Task: estimate the PET-OMat-S+D3(BJ) (machine-learned potential) result for Hf4SSe7 (Pm).
Answer: E_form -1.4 eV per atom

Q: What does HSE give for HfSc2Zn6 (P6/mmm) (remark: doubtful: it includes the strain energy of another functional's geometry)?
A: The E_form is -0.3 eV per atom.

Q: What does DFT-LDA give for Cr2Hf3Mn6Zr (R3m) (remark: doubtful: it includes the strain energy of another functional's geometry)?
A: The E_form is -0.2 eV per atom.

Task: estimate the GGA-PBEsol result for AuSbSn2 (R-3m).
Answer: E_form -0.1 eV per atom